DFT results

Au3WTi4 in #123 by r²SCAN → number of 3d electrons per titanium atom in filled states 2.9, normalized first moment of the occupied Ti 3d projected density of states about E_F -1.76 eV, number of 5d electrons per tungsten atom in filled states 5.2, normalized first moment of the occupied W 5d projected density of states about E_F -1.96 eV, number of 5d electrons per gold atom in filled states 9.6, normalized first moment of the occupied Au 5d projected density of states about E_F -5.24 eV
Mn3SnO8 in P2 by r2SCAN+U → number of 3d electrons per manganese atom in filled states 4.8, manganese 3d band centre (filled states only, valence band top at zero) -4.03 eV, number of 5s electrons per tin atom in filled states 0.6, tin 5s band centre (filled states only, valence band top at zero) -6.77 eV, number of 5p electrons per tin atom in filled states 0.8, tin 5p band centre (filled states only, valence band top at zero) -4.49 eV
Mn3ScB2 in #191 by r²SCAN → number of 3d electrons per scandium atom in filled states 1.8, normalized first moment of the occupied Sc 3d projected density of states about E_F -1.94 eV, number of 3d electrons per manganese atom in filled states 5.8, normalized first moment of the occupied Mn 3d projected density of states about E_F -2.32 eV, number of 2p electrons per boron atom in filled states 2.8, normalized first moment of the occupied B 2p projected density of states about E_F -3.45 eV
C8H6AgF6N4P in Fdd2 by r2SCAN+rVV10 → number of 4d electrons per silver atom in filled states 9.8, silver 4d band centre (filled states only, valence band top at zero) -1.61 eV, number of 2p electrons per carbon atom in filled states 2.5, carbon 2p band centre (filled states only, valence band top at zero) -5.85 eV, number of 3p electrons per phosphorus atom in filled states 0.8, phosphorus 3p band centre (filled states only, valence band top at zero) -8.26 eV
InPt9Hf2 in #123 by r²SCAN → number of 5d electrons per hafnium atom in filled states 2.9, normalized first moment of the occupied Hf 5d projected density of states about E_F -3.89 eV, number of 5d electrons per platinum atom in filled states 9.0, normalized first moment of the occupied Pt 5d projected density of states about E_F -3.51 eV, number of 5s electrons per indium atom in filled states 1.2, normalized first moment of the occupied In 5s projected density of states about E_F -6.31 eV
Sc4Hf2Al3N3 in C2/c by r²SCAN → number of 3d electrons per scandium atom in filled states 1.7, normalized first moment of the occupied Sc 3d projected density of states about E_F -2.22 eV, number of 5d electrons per hafnium atom in filled states 2.7, normalized first moment of the occupied Hf 5d projected density of states about E_F -2.75 eV, number of 3p electrons per aluminum atom in filled states 2.3, normalized first moment of the occupied Al 3p projected density of states about E_F -2.20 eV
In2Ni9Eu in #127 by r²SCAN → number of 5s electrons per indium atom in filled states 1.2, normalized first moment of the occupied In 5s projected density of states about E_F -6.59 eV, number of 5p electrons per indium atom in filled states 2.4, normalized first moment of the occupied In 5p projected density of states about E_F -3.80 eV
SnIrLa in #189 by r²SCAN → number of 5s electrons per tin atom in filled states 1.3, normalized first moment of the occupied Sn 5s projected density of states about E_F -7.62 eV, number of 5p electrons per tin atom in filled states 2.7, normalized first moment of the occupied Sn 5p projected density of states about E_F -2.93 eV
Zn4PdHf5 in #123 by r²SCAN → number of 5d electrons per hafnium atom in filled states 3.4, normalized first moment of the occupied Hf 5d projected density of states about E_F -2.20 eV, number of 4d electrons per palladium atom in filled states 9.2, normalized first moment of the occupied Pd 4d projected density of states about E_F -4.08 eV, number of 3d electrons per zinc atom in filled states 9.9, normalized first moment of the occupied Zn 3d projected density of states about E_F -7.54 eV
TeSe2 in #1 by r2SCAN+rVV10 → number of 5s electrons per tellurium atom in filled states 1.9, tellurium 5s band centre (filled states only, valence band top at zero) -11.19 eV, number of 5p electrons per tellurium atom in filled states 3.9, tellurium 5p band centre (filled states only, valence band top at zero) -3.07 eV, number of 4p electrons per selenium atom in filled states 4.1, selenium 4p band centre (filled states only, valence band top at zero) -3.32 eV
Cs3La2PuTe6 in C2/m by r2SCAN+rVV10 → number of 5p electrons per cesium atom in filled states 6.0, cesium 5p band centre (filled states only, valence band top at zero) -8.70 eV, number of 5d electrons per lanthanum atom in filled states 1.8, number of 4f electrons per lanthanum atom in filled states 0.2, lanthanum 4f band centre (filled states only, valence band top at zero) -1.08 eV, number of 6d electrons per plutonium atom in filled states 2.1
BiNb3P6O24 in #146 by r²SCAN → number of 3p electrons per phosphorus atom in filled states 1.0, phosphorus 3p band centre (filled states only, valence band top at zero) -5.60 eV, number of 2p electrons per oxygen atom in filled states 5.0, oxygen 2p band centre (filled states only, valence band top at zero) -3.39 eV
W2NbTaB4 in #25 by r²SCAN → number of 5d electrons per tantalum atom in filled states 4.0, normalized first moment of the occupied Ta 5d projected density of states about E_F -4.09 eV, number of 4d electrons per niobium atom in filled states 4.2, normalized first moment of the occupied Nb 4d projected density of states about E_F -3.84 eV, number of 5d electrons per tungsten atom in filled states 4.9, normalized first moment of the occupied W 5d projected density of states about E_F -3.93 eV
La3Sn in Pm-3m by r²SCAN → number of 5d electrons per lanthanum atom in filled states 2.3, normalized first moment of the occupied La 5d projected density of states about E_F -1.24 eV, number of 4f electrons per lanthanum atom in filled states 0.1, normalized first moment of the occupied La 4f projected density of states about E_F -0.90 eV, number of 5s electrons per tin atom in filled states 1.3, normalized first moment of the occupied Sn 5s projected density of states about E_F -7.09 eV
BiLa6P2Se3 in #12 by r2SCAN+rVV10 → number of 5d electrons per lanthanum atom in filled states 2.0, number of 4f electrons per lanthanum atom in filled states 0.2, normalized first moment of the occupied La 4f projected density of states about E_F -2.28 eV, number of 6s electrons per bismuth atom in filled states 1.5, normalized first moment of the occupied Bi 6s projected density of states about E_F -10.79 eV, number of 6p electrons per bismuth atom in filled states 3.6
ordered In0.5Ga0.5 in #59 by r²SCAN → number of 4p electrons per gallium atom in filled states 1.8, normalized first moment of the occupied Ga 4p projected density of states about E_F -3.99 eV
In2SrAs2 in #11 by r2SCAN+rVV10 → number of 5s electrons per indium atom in filled states 1.1, indium 5s band centre (filled states only, valence band top at zero) -5.89 eV, number of 5p electrons per indium atom in filled states 1.8, number of 4s electrons per arsenic atom in filled states 1.6, arsenic 4s band centre (filled states only, valence band top at zero) -10.76 eV, number of 4p electrons per arsenic atom in filled states 4.1
C6H10N8O8Zn3 in P21/c by r2SCAN+rVV10 → number of 3d electrons per zinc atom in filled states 9.9, zinc 3d band centre (filled states only, valence band top at zero) -3.88 eV, number of 2p electrons per carbon atom in filled states 2.4, carbon 2p band centre (filled states only, valence band top at zero) -5.40 eV, number of 2p electrons per oxygen atom in filled states 5.0, oxygen 2p band centre (filled states only, valence band top at zero) -3.28 eV
SbAsO4 in #14 by r²SCAN → number of 5s electrons per antimony atom in filled states 1.7, antimony 5s band centre (filled states only, valence band top at zero) -5.83 eV, number of 5p electrons per antimony atom in filled states 1.3, antimony 5p band centre (filled states only, valence band top at zero) -4.30 eV, number of 4s electrons per arsenic atom in filled states 0.5, arsenic 4s band centre (filled states only, valence band top at zero) -9.27 eV
C14H14Cl2N2O4 in #4 by r2SCAN+rVV10 → number of 2p electrons per carbon atom in filled states 2.6, carbon 2p band centre (filled states only, valence band top at zero) -4.98 eV, number of 1s electrons per hydrogen atom in filled states 0.6, hydrogen 1s band centre (filled states only, valence band top at zero) -5.75 eV, number of 2p electrons per oxygen atom in filled states 4.5, oxygen 2p band centre (filled states only, valence band top at zero) -3.82 eV
Ba5YO6 in C2/m by r²SCAN → number of 5p electrons per barium atom in filled states 5.8, normalized first moment of the occupied Ba 5p projected density of states about E_F -14.03 eV, number of 4d electrons per yttrium atom in filled states 1.3, normalized first moment of the occupied Y 4d projected density of states about E_F -4.46 eV, number of 2p electrons per oxygen atom in filled states 5.2, normalized first moment of the occupied O 2p projected density of states about E_F -4.18 eV
K2B4O5(OH)4·H2O in #2 by r²SCAN → number of 3p electrons per potassium atom in filled states 6.0, potassium 3p band centre (filled states only, valence band top at zero) -10.92 eV, number of 1s electrons per hydrogen atom in filled states 0.4, hydrogen 1s band centre (filled states only, valence band top at zero) -6.11 eV, number of 2p electrons per boron atom in filled states 1.1, boron 2p band centre (filled states only, valence band top at zero) -4.75 eV
HgC4N2H4Br2 in #12 by r2SCAN+rVV10 → number of 1s electrons per hydrogen atom in filled states 0.6, hydrogen 1s band centre (filled states only, valence band top at zero) -6.23 eV, number of 4p electrons per bromine atom in filled states 5.6, bromine 4p band centre (filled states only, valence band top at zero) -1.46 eV
Al4Au2Ba in #62 by r²SCAN → number of 5p electrons per barium atom in filled states 5.9, normalized first moment of the occupied Ba 5p projected density of states about E_F -13.52 eV, number of 5d electrons per gold atom in filled states 9.5, normalized first moment of the occupied Au 5d projected density of states about E_F -5.82 eV, number of 3p electrons per aluminum atom in filled states 2.4, normalized first moment of the occupied Al 3p projected density of states about E_F -3.55 eV
Sr2MgO6H6 in #14 by r²SCAN → number of 2p electrons per oxygen atom in filled states 5.2, oxygen 2p band centre (filled states only, valence band top at zero) -1.82 eV, number of 1s electrons per hydrogen atom in filled states 0.3, hydrogen 1s band centre (filled states only, valence band top at zero) -4.73 eV
Y5GaS5 in C2/m by r²SCAN → number of 4d electrons per yttrium atom in filled states 1.9, number of 4s electrons per gallium atom in filled states 1.2, normalized first moment of the occupied Ga 4s projected density of states about E_F -5.90 eV, number of 4p electrons per gallium atom in filled states 2.6, normalized first moment of the occupied Ga 4p projected density of states about E_F -0.85 eV, number of 3p electrons per sulfur atom in filled states 4.7
RuAsP in Pmn21 by r²SCAN → number of 4d electrons per ruthenium atom in filled states 7.3, ruthenium 4d band centre (filled states only, valence band top at zero) -2.58 eV, number of 4s electrons per arsenic atom in filled states 1.6, arsenic 4s band centre (filled states only, valence band top at zero) -10.93 eV, number of 4p electrons per arsenic atom in filled states 3.3, arsenic 4p band centre (filled states only, valence band top at zero) -3.53 eV
Ga-jadeite (GaNaSi2O6) by r²SCAN → number of 4s electrons per gallium atom in filled states 0.5, gallium 4s band centre (filled states only, valence band top at zero) -6.15 eV, number of 4p electrons per gallium atom in filled states 0.8, gallium 4p band centre (filled states only, valence band top at zero) -3.95 eV, number of 3p electrons per silicon atom in filled states 0.9, silicon 3p band centre (filled states only, valence band top at zero) -4.37 eV
Al2In2Ba3 in #12 by r²SCAN → number of 3p electrons per aluminum atom in filled states 2.7, normalized first moment of the occupied Al 3p projected density of states about E_F -1.83 eV
C6H2Cl3OTl in C2/c by r2SCAN+rVV10 → number of 6s electrons per thallium atom in filled states 1.8, thallium 6s band centre (filled states only, valence band top at zero) -3.84 eV, number of 6p electrons per thallium atom in filled states 0.7, thallium 6p band centre (filled states only, valence band top at zero) -4.19 eV, number of 1s electrons per hydrogen atom in filled states 0.7, hydrogen 1s band centre (filled states only, valence band top at zero) -6.47 eV
VRh2Ge in #59 by r²SCAN → number of 4p electrons per germanium atom in filled states 2.9, normalized first moment of the occupied Ge 4p projected density of states about E_F -4.60 eV
Co3MnU2Si4 in #115 by r²SCAN → number of 6d electrons per uranium atom in filled states 3.1, normalized first moment of the occupied U 6d projected density of states about E_F -3.28 eV, number of 5f electrons per uranium atom in filled states 2.8, normalized first moment of the occupied U 5f projected density of states about E_F -0.77 eV, number of 3d electrons per manganese atom in filled states 5.7, normalized first moment of the occupied Mn 3d projected density of states about E_F -2.73 eV